DFT results

At the Stillinger-Weber (force field) level, Cd2Hg2ZnS5 in R3m (+1.5% biaxial strain in the (0001) plane, other dimensions held) (remark: without LO-TO splitting) shows a top zone-centre optical mode of 427 cm⁻¹.
According to MACE-MPA-0 (machine-learned potential), SrMgZrPt$_{2}$ in I-4m2 (remark: without LO-TO splitting) has a top zone-centre optical mode of 262 cm⁻¹.